Simulation summary

When Al5As3S3 (space group I212121) is calculated with r2SCAN+rVV10, the bulk modulus is 55 GPa.
We ran r²SCAN on orthorhombic Al4Ba6Mg19 (space group Immm, #71) and found that its bulk modulus is 30 GPa.